Computed values

With r2SCAN+D3(BJ), we obtain for monoclinic hafnium trisulfide (P2$_{1}$/m) (under uniaxial strain of +1% in the [010] direction) a mean atomic volume of 20 Å³ per atom.

With HSE12s, we obtain for hexagonal Pd$_{5}$Pt (P-62m) a mean atomic volume of 15 Å³ per atom.

With PET-MAD-S 1.6 (machine-learned potential), we obtain for orthorhombic copper germanium telluride (Imm2) (under uniaxial strain of -0.5% in the [001] direction) a mean atomic volume of 27 Å³ per atom.

With GFN1-xTB (tight binding), we obtain for MoSe2 (P-6m2) (at 2 GPa) (remark: doubtful: it relaxed to a cell whose proportions differ from the given one's by over 8%) a mean atomic volume of 20 Å³ per atom.

With PET-OMat-S (machine-learned potential), we obtain for rhombohedral Au$_{2}$CuGe$_{4}$ (R-3m) a mean atomic volume of 19 Å³ per atom.

With r2SCAN+rVV10, we obtain for trigonal Pb$_{2}$S$_{5}$Se$_{3}$W$_{2}$ (P3m1) (at 0.5 GPa) a mean atomic volume of 22 Å³ per atom.

Calculations on tetragonal Br$_{2}$Cl$_{4}$K$_{2}$Mn (I4/mmm) (under uniaxial strain of -1.2% in the [001] direction) with PBEsol yield a mean atomic volume of 26 Å³ per atom.

Calculations on trigonal MgPb$_{3}$Se$_{6}$Sn$_{2}$ (P3m1) (under uniaxial strain of -1% in the [11-20] direction) with SevenNet-l3i5 (machine-learned potential) yield a mean atomic volume of 28 Å³ per atom.